Calculated properties

Calculations on the reaction Mg* + 2 Cl* + THF(g) → Mg vacancy + MgCl2(THF)(g) at a top Mg atom (originally bonded to 5 Cl) on MgCl₂(101̄4) facet (1.56 nm² surface cell) with ωB97M-V//r²SCAN+rVV10 (remark: not checked against measurements) yield an overall reaction energy per atom removed of 2.06 eV.
Calculations on a free-standing (010) slab of monoclinic (P21/c) Hf₀.₅Zr₀.₅O₂ with 6 cation layers (Hf and Zr on alternating planes, each surface covered with 1 NH₃ per 27 Å² cell) with r²SCAN+rVV10 (remark: not checked against measurements) yield a γ_surf (mean of both faces, relative to the crystal and free NH3 at 0 K) of 1.16 J/m², an excess energy over the bulk monoclinic (P21/c) polymorph and free NH₃ molecules at 0 K of 319.3 meV per cation and an average adsorption energy E_ads per NH₃ molecule, referenced to the clean slab (negative if favourable) of -0.882 eV.
With rev-vdW-DF2, we obtain for an ordered monolayer of the thiol C2H6S (R-SH → RS* + ½ H2, R = ethyl) on bare Ag(111) surface (3.97 molecules per square nanometre, with 2 in the computational cell) (remark: not checked against measurements; without the metal adatoms that real thiolates bind) a grafting energy per molecule from the vapour onto the ungrafted surface (favourable when negative) of -0.79 eV and an energy change per unit area on reaction of the gas with the uncoated surface (negative if energy is released) of -3.2 eV/nm².
With LAK, we obtain for H on O's site in a stack of monoclinic HfO2(010) between W(110) electrodes (1.5 Å from the electrode's outer plane at interface 1, at a site bonded to 1 Hf + 2 W, 9.4×10¹³ per cm²) (remark: one site in one model; includes another atom's leaving its site) a Bader charge transfer from defect to electrode, in electrons gained by the electrode of 0.45 and a Bader charge of the H atom of -0.62 e.
Calculations on an O atom (bonded to 3 In; 2.81 Å from the defect) at interstitial H (charge -1; as H on metal; nearest metals In at 1.8 Å, In at 2.0 Å, In at 2.4 Å, In at 3.2 Å and In at 3.6 Å) in amorphous InGaZnO_x (In/Ga/Zn molar ratio 4/1/1) with r2SCAN meta-GGA (remark: such values missed their lab check; a learned potential made the glass; the structure isn't a minimum in HSE06; usually not the lowest form at this charge; includes a lasting rearrangement of the glass) yield a ¹⁷O C_Q of 4.89 MHz and an EFG asymmetry parameter η of 0.30.
Calculations on a twofold-coordinated N with a dangling bond (bonded to two Si) near Si₃N₄/GaN interfaces on polar GaN faces (3.3 Å into the amorphous Si3N4 from interface 2, the N face, (000-1), of GaN against Si3N4, total charge 0, reaction: N• + H2 → N-H + H) with HISS (remark: one path at one site in one model; the released atom ends up bonded, not free; more than one step, with one saddle converged; not checked against measurements) yield a forward activation energy of 0.55 eV.
With PBEsol ΔSCF on r²SCAN+rVV10 geometries, we obtain for a surface Zr atom (bonded to 6 O, and to O of the adsorbate; 1.2 Å below the adsorbate-free surface's top heavy atom) beside reacted EtCOOH (split into C3H5O2 (on Zr) and H (on O)) on hydroxylated monoclinic ZrO2(-111), with 4.5 bridging OH per nm² (coverage 0.75 per nm²) (remark: its lab check passed, but had no case like this; its calibration, in a metal, may not carry over; other products may be lower; less sure for a transition metal in a compound) an E_B(Zr 3d5/2) (adsorbate-free surface E_vac = 0, calibrated to one experimental line) of 186.09 eV.
With r²SCAN-D4//ωB97X-D3(BJ), we obtain for the gas-phase dissociative ionization e⁻ + Al(iPr)3 → Al(iPr)2⁺ + iPr + 2 e⁻ (remark: not checked against measurements) a thermochemical threshold at 0 K of 8.72 eV.
With r²SCAN-D4//ωB97X-D3(BJ), we obtain for the gas-phase dissociative ionization e⁻ + ZnCl(NEtMe) → Zn(NEtMe) + Cl⁺ + 2 e⁻ (remark: not checked against measurements) a thermochemical threshold at 0 K of 17.62 eV.
Calculations on WF₆ on an amorphous HfO₂ film surface with [OH] = 6.7 nm⁻² (coverage 0.84 × 10¹⁴ cm⁻², molecular state) with RPA+rSE@PBEsol//r²SCAN+rVV10 (remark: not checked against measurements; partly dissociated, with a bond stretched by over 18%; one small patch, and a learned potential made the glass; a bond of the surface opens) yield an adsorption energy, defined as E(adsorbate/surface) − E(surface) − E(free adsorbate) of -1.69 eV.
With transition-state theory on optB88-vdW//r²SCAN+rVV10, we obtain for the reaction tBuCOOH → O2CtBu* + H* (by O-H scission; tBuCOOH = pivalic acid) on clean Ru(0001) surface (at a gas pressure of 10 Pa, in a 1.01 nm² simulation cell) (remark: r2SCAN+rVV10 missed its lab check on sticking probabilities; assumes that the H is carried off) a log₁₀ of the net reaction rate per surface site (s⁻¹) at 150 °C, side reactions ignored of 4.4, a log₁₀ of the net reaction rate per surface site (s⁻¹) at 250 °C, side reactions ignored of 4.4, a log₁₀ of the net reaction rate per surface site (s⁻¹) at 350 °C, side reactions ignored of 4.3 and a log₁₀ of the net reaction rate per surface site (s⁻¹) at 450 °C, side reactions ignored of 4.2.
Calculations on polar orthorhombic (Pca21) ZrO2 with Cr on 12.5% of the cation sites and compensating vacancies on 3.12% of the O sites (stress-free, one quasi-random Zr28Cr4O62 cell) with HSE06 hybrid DFT (remark: not checked against measurements) yield a B_H of 198 GPa and a shear modulus G (VRH) of 89 GPa.
With r²SCAN-D4/SMD//B3LYP-D4 with 12 explicit outer waters, we obtain for the aqueous equilibrium [Ce(H2O)8]³⁺ + H2O ⇌ [Ce(OH)(H2O)8]²⁺ + H⁺ (remark: the same calculation in ωB97M-V/SMD missed its lab check; the method's mean absolute error on like measurements is 2.6 log units; Ce's f orbital was held fixed, which can move it by several kJ/mol) a −log K_a at 25 °C of 6.2.
Calculations on a Sn-for-Ga substitution in zincblende gallium(III) antimonide in No. 216 ([defect] = 1×10²⁰ cm⁻³, q = +1, ignoring scattering from mobile carriers) with r²SCAN + T-matrix and Boltzmann transport (remark: this method missed its lab check on dopants that give free carriers) yield an average phonon-defect scattering rate at 0.5 THz due to the mass difference only of 0.010 ns⁻¹, an average phonon-defect scattering rate at 1 THz due to the mass difference only of 0.29 ns⁻¹, an average phonon-defect scattering rate at 1.5 THz due to the mass difference only of 6.5 ns⁻¹, an average phonon-defect scattering rate at 2 THz due to the mass difference only of 7.1 ns⁻¹ and an average phonon-defect scattering rate at 3 THz due to the mass difference only of 0.95 ns⁻¹.
Calculations on the aqueous cleavage of the Ti-N bond of Ti(OOH)(OH)2-NHTi(OH)3 (a cluster model of titanium nitride in peroxide) by F⁻ (3 extra explicit H2O, [etchant] = 1 M, incoming ligand coordinates to the metal first) with ωB97M-V/SMD//B3LYP-D4 (remark: this method missed its lab check; includes the metal's uptake of water; the metal may hold too few waters; forms with a further bridge, which can be much lower, were left out) yield an electronic energy of the entrance-channel complex relative to the separated-reactant asymptote of -91.5 kJ/mol, an electronic energy of the first transition state (Ti-F bond formation) relative to the separated reactants of -71.7 kJ/mol, a relative electronic energy of the intermediate with the bond uncleaved and a new ligand other than water at the metal center (separated reactants = 0) of -116.8 kJ/mol, an electronic energy of TS2 (Ti-N bond cleavage) relative to the separated reactants of -75.5 kJ/mol and an electronic energy change from the isolated reactants to the product complex of -146.8 kJ/mol.
Calculations on the reaction CH3CHCH* → CH3CCH* + H* on Si-terminated NiSi2(111) with optB88-vdW//rev-vdW-DF2 (remark: not checked against measurements) yield a reaction energy for separately adsorbed reactants and products of 0.45 eV.